Formula & System & Theory & Remark & Result \\
\hline
amorphous SiO2 with an OH coverage of 4.1 nm⁻² & etch step (*O)3Si(OH) + HF(g) + H2O(g) → (*O)2SiF(OH) + *OH + H2O(g) (HF breaking the Si-O back bond, with H2O as the proton's relay), four-coordinate silicon site, initial bond distances to oxygen 1.59, 1.61, 1.64 and 1.65 Å, 1.45 nm² cell & transition-state theory on rev-vdW-DF2//r2SCAN+rVV10 & r2SCAN+rVV10 missed its lab check on barriers; one patch of a glass that a learned potential made; one site of one small amorphous model; the surface is metastable, as it has a lower form & log10 of the rate constant (s⁻¹) from the adsorbed state at 25 °C -6.2; log10 of the rate constant (s⁻¹) from the adsorbed state at 250 °C 1.2; log10 of the rate constant (s⁻¹) from the adsorbed state at 600 °C 5.1 \\
otherwise clean GaN(10-10) & reaction Ga(CH3)2* → GaCH3* + CH3* (decomposition of an adsorbed fragment; the group's CH3 moves to a surface Ga atom that is three or more bonds from its site, and its Ga atom bonds to a surface N atom that is two bonds from its site) at two bonded surface atoms (Ga-H and N-Ga(CH3)2), 1.32 nm² cell & transition-state theory on RPBE//r2SCAN+rVV10 & r2SCAN+rVV10 missed its lab check on barriers & log10[k(700 °C)/s⁻¹] 10.7; log10[k(900 °C)/s⁻¹] 10.9; log10[k(1100 °C)/s⁻¹] 11.1 \\
Re(0001) bearing 1.0 terrace F per nm² & etch step *ReF3 + *F → ReF4(g) (the Re is an adatom, and takes F from the terrace), 1.05 nm² slab cell & transition-state theory on rev-vdW-DF2//r2SCAN+rVV10 & not checked against measurements; a higher saddle may lie on the way; the products lie above the transition state & lg(k/s⁻¹) for passage over the barrier at 25 °C 0.1; lg(k/s⁻¹) for passage over the barrier at 250 °C 5.6; lg(k/s⁻¹) for passage over the barrier at 600 °C 8.5 \\
hydroxylated (010) surface of β-Ga2O3 with terminal and bridging OH densities of 5.8 and 5.8 nm⁻², respectively & reaction O-H* + InMe2(dmp) → O-InMe(dmp)* + CH4 (first ligand exchange; dmp = 3-dimethylaminopropyl), in-plane supercell area 1.37 nm² & transition-state theory on r2SCAN+rVV10 & this method missed its lab check on barriers; a higher saddle may lie on the way; a lower path may exist & log10 of the rate constant in s⁻¹ from the adsorbed state at 100 °C 3.7; log10 of the rate constant in s⁻¹ from the adsorbed state at 200 °C 5.5; log10 of the rate constant in s⁻¹ from the adsorbed state at 300 °C 6.6; log10 of the rate constant in s⁻¹ from the adsorbed state at 400 °C 7.4 \\
Si(100)-(2×1) with 0.5 ML NH2 and 0.5 ML H, one of each per dimer, every NH2 on the same side of the dimer row & reaction N-H* + InMe3 → N-InMe2* + CH4 (first ligand exchange), in-plane supercell area 1.18 nm² & transition-state theory on r2SCAN+rVV10 & this method missed its lab check on barriers & log10 of the rate constant in s⁻¹ from the adsorbed state at 100 °C 1.1; log10 of the rate constant in s⁻¹ from the adsorbed state at 200 °C 3.6; log10 of the rate constant in s⁻¹ from the adsorbed state at 300 °C 5.2; log10 of the rate constant in s⁻¹ from the adsorbed state at 400 °C 6.3 \\
otherwise clean Ge(001)-2×1 & reaction H* + H* → H2(g) (recombinative desorption) at the two atoms of one dimer (Ge-H and Sn-H), 2.56 nm² cell & transition-state theory on HSE06-D3(BJ)//r2SCAN+rVV10 & r2SCAN+rVV10 missed its lab check on barriers; the surface rearranged as it relaxed & log10[k(300 °C)/s⁻¹] 0.2; log10[k(400 °C)/s⁻¹] 2.2; log10[k(500 °C)/s⁻¹] 3.6 \\
H-precovered 4H-SiC(000-1) surface with bilayer steps, bare only where the reaction needs open sites & reaction C3H8(g) → CH(CH3)2* + H* (dissociative adsorption; CH(CH3)2 goes to the Si atom and H to the C atom) at an atom of a step's edge and a top atom bonded to it (bare Si and bare C), in-plane supercell area 2.62 nm² & transition-state theory on r2SCAN+rVV10 & this method missed its lab check on barriers & log10 of the rate constant in s⁻¹ from the adsorbed state at 1100 °C 7.8 \\
AlN(10-10) surface with every top-layer Al capped by one NH2 and every top-layer N capped by one H & reaction N-H* + MgCp2 → N-Mg(C5H5)* + CpH (first ligand exchange), in-plane supercell area 0.93 nm² & transition-state theory on HSE06-D3(BJ)//r2SCAN+rVV10 & r2SCAN+rVV10 missed its lab check on barriers; a higher saddle may lie on the way; the products lie above the transition state & log10 of the rate constant in s⁻¹ from the adsorbed state at 100 °C -0.2; log10 of the rate constant in s⁻¹ from the adsorbed state at 200 °C 2.6; log10 of the rate constant in s⁻¹ from the adsorbed state at 300 °C 4.4; log10 of the rate constant in s⁻¹ from the adsorbed state at 400 °C 5.7 \\
otherwise H-covered Si(001)-2×1 & reaction CH3* + H* → CH4(g) (recombinative desorption) at neighbouring atoms of two dimers in one row (Si-CH3 and Ge-H), 2.36 nm² cell & transition-state theory on HSE06-D3(BJ)//r2SCAN+rVV10 & r2SCAN+rVV10 missed its lab check on barriers; a state with two lone dangling bonds may have a lower, spin-polarized form & log10[k(400 °C)/s⁻¹] -7.2; log10[k(600 °C)/s⁻¹] -2.5; log10[k(800 °C)/s⁻¹] 0.4; log10[k(1000 °C)/s⁻¹] 2.5 \\
hydroxylated α-Al2O3(0001) with 15.3 bridging OH/nm² & reaction O-H* + O-SiH2Cl* → (O)2SiH2* + HCl (later ligand exchange; following O-H* + SiH2Cl2 → O-SiH2Cl* + HCl; the grafted Si is bonded to one O of the surface), in-plane supercell area 1.37 nm² & transition-state theory on rev-vdW-DF2//r2SCAN+rVV10 & r2SCAN+rVV10 missed its lab check on barriers; the products lie above the transition state & log10[k(100 °C)/s⁻¹] 5.9; log10[k(200 °C)/s⁻¹] 7.2; log10[k(300 °C)/s⁻¹] 8.1; log10[k(400 °C)/s⁻¹] 8.7 \\
Rh(111) with 1.0 F per nm² on its terrace & etch step *RhF + *F → RhF2(g) (the Rh is an adatom, and takes F from the terrace), 0.99 nm² cell & transition-state theory on rev-vdW-DF2//r2SCAN+rVV10 & not checked against measurements; a higher saddle may lie on the way; its electronic state is in doubt; r2SCAN+rVV10's magnetism here may be an artefact; the products lie above the transition state & lg(k/s⁻¹) for passage over the barrier at 25 °C 10.2; lg(k/s⁻¹) for passage over the barrier at 250 °C 11.2; lg(k/s⁻¹) for passage over the barrier at 600 °C 11.8 \\
InF3(01-12) & ligand transfer F* + SiCl2(CH3)2 → Cl* + SiFCl(CH3)2, which hands Cl to a top In atom (originally bonded to 6 F), 1.17 nm² cell & transition-state theory on r2SCAN+rVV10 & this method missed its lab check on barriers & log10 of the rate constant (s⁻¹) from the adsorbed state at 150 °C 9.5; log10 of the rate constant (s⁻¹) from the adsorbed state at 250 °C 10.1; log10 of the rate constant (s⁻¹) from the adsorbed state at 350 °C 10.4 \\
otherwise H-passivated GaN(0001) slab in which one Al replaces the nearest like top-layer atom not bonded to the reactive site & reaction NH2* + H* → NH3(g) (recombinative desorption) at two neighbouring top atoms (Ga-NH2 and Ga-H), H on 3 of every 4 surface atoms, 1.05 nm² slab cell & transition-state theory on rev-vdW-DF2//r2SCAN+rVV10 & r2SCAN+rVV10 missed its lab check on barriers; the products lie above the transition state; the surface rearranged as it relaxed & log10 k_IS→TS (k in s⁻¹, IS = start of the path) at 700 °C 6.4; log10 k_IS→TS (k in s⁻¹, IS = start of the path) at 900 °C 7.7; log10 k_IS→TS (k in s⁻¹, IS = start of the path) at 1100 °C 8.6 \\
amorphous HfO2 with 6.7 F/nm² & ligand transfer F* + AlCl(CH3)2 → Cl* + AlF(CH3)2, which hands Cl to a top Hf atom (originally bonded to 5 F and 1 O), 1.19 nm² slab cell & transition-state theory on ωB97M-V//r2SCAN+rVV10 & r2SCAN+rVV10 missed its lab check on barriers; a higher saddle may lie on the way; a lower path may exist; one patch of a glass that a learned potential made; the barrier may be largely the molecule's release from another site; the products lie above the transition state; the surface is metastable, as it has a lower form & log10 of the rate constant (s⁻¹) from the adsorbed state at 150 °C 4.4; log10 of the rate constant (s⁻¹) from the adsorbed state at 250 °C 5.9; log10 of the rate constant (s⁻¹) from the adsorbed state at 350 °C 6.9 \\
Ge(100)-(2×1) passivated with one Br per dimer atom (two per dimer) & etch step (*Ge)2(*GeBr)GeBr → the surface without it + GeBr2(g) (GeBr2 leaving, with its neighbour's Br), 1.28 nm² slab cell & transition-state theory on rev-vdW-DF2//r2SCAN+rVV10 & r2SCAN+rVV10 missed its lab check on barriers; for the first to leave a perfect terrace; the products lie above the transition state & lg(k/s⁻¹) for passage over the barrier at 25 °C -19.3; lg(k/s⁻¹) for passage over the barrier at 250 °C -4.6; lg(k/s⁻¹) for passage over the barrier at 600 °C 3.3 \\
otherwise clean InP(001)-2×4 with mixed dimers & reaction C2H5* → H* + C2H4(g) (β-hydride elimination; the group's β H atom goes to a surface P atom that is bonded to its site) at the two atoms of one dimer (In-C2H5 and bare P), 2.77 nm² cell & transition-state theory on r2SCAN+rVV10 & not checked against measurements & log10[k(400 °C)/s⁻¹] 6.2; log10[k(550 °C)/s⁻¹] 7.3; log10[k(700 °C)/s⁻¹] 8.1 \\
Ru(0001) bearing 1.0 terrace O per nm² & etch step *RuO2 + *O → RuO3(g) (the Ru is an adatom, and takes O from the terrace), 1.01 nm² slab cell & transition-state theory on rev-vdW-DF2//r2SCAN+rVV10 & not checked against measurements; a higher saddle may lie on the way; its electronic state is in doubt; the products lie above the transition state & lg(k/s⁻¹) for passage over the barrier at 25 °C -5.7; lg(k/s⁻¹) for passage over the barrier at 250 °C 2.4; lg(k/s⁻¹) for passage over the barrier at 600 °C 6.7 \\
hydroxylated wurtzite ZnO(0001) with 5.6×10¹⁴ cm⁻² bridging OH groups & reaction O-ZnEt* → O-ZnH* + CH2=CH2 (β-hydride elimination; following O-H* + ZnEt2 → O-ZnEt* + C2H6; the grafted Zn is bonded to one O and one OH of the surface), in-plane supercell area 1.08 nm² & transition-state theory on HSE06-D3(BJ)//r2SCAN+rVV10 & not checked against measurements; the polar slab has an unscreened field & log10[k(100 °C)/s⁻¹] -10.9; log10[k(200 °C)/s⁻¹] -6.0; log10[k(300 °C)/s⁻¹] -2.8; log10[k(400 °C)/s⁻¹] -0.5 \\
β-Si3N4(0001) with 6.0 × 10¹⁴ NH2/cm² and 6.0 × 10¹⁴ NH/cm² & etch step (*N)2SnF2 + HCl(g) → (*N)SnClF2 + *NH (HCl breaking the Sn-N back bond; once the site has reacted with 1 HF; Sn in place of the reacting Si atom; the site also has a dative bond to *NH2), A_cell = 1.50 nm² & transition-state theory on HSE06-D3(BJ)//r2SCAN+rVV10 & r2SCAN+rVV10 missed its lab check on barriers; a higher saddle may lie on the way; a lower adsorbed state, with the proton already passed, may exist; a proton is already shared or passed in the adsorbed state & log10 of the rate constant in s⁻¹ for reaction from the adsorbed state at 25 °C -36.3; log10 of the rate constant in s⁻¹ for reaction from the adsorbed state at 250 °C -15.3; log10 of the rate constant in s⁻¹ for reaction from the adsorbed state at 600 °C -4.1 \\
amorphous AlF3 & ligand transfer F* + Si(CH3)4 → CH3* + SiF(CH3)3, which hands CH3 to a top Al atom (originally bonded to 5 F), 1.39 nm² slab cell & transition-state theory on ωB97M-V//r2SCAN+rVV10 & r2SCAN+rVV10 missed its lab check on barriers; a lower path may exist; one site of one small amorphous model & log10 of the rate constant (s⁻¹) from the adsorbed state at 150 °C -10.7; log10 of the rate constant (s⁻¹) from the adsorbed state at 250 °C -6.4; log10 of the rate constant (s⁻¹) from the adsorbed state at 350 °C -3.4 \\
amorphous InGaZnO4 with 6.9 OH per nm² & reaction O-H* + O-SiCl3* → (O)2SiCl2* + HCl (later ligand exchange; following O-H* + SiCl4 → O-SiCl3* + HCl; the grafted Si is bonded to one O of the surface), 1.16 nm² cell & transition-state theory on HSE06-D3(BJ)//r2SCAN+rVV10 & r2SCAN+rVV10 missed its lab check on barriers; may be largely strain; one patch of a glass that a learned potential made & log10[k(100 °C)/s⁻¹] 3.7; log10[k(200 °C)/s⁻¹] 5.2; log10[k(300 °C)/s⁻¹] 6.2; log10[k(400 °C)/s⁻¹] 6.9 \\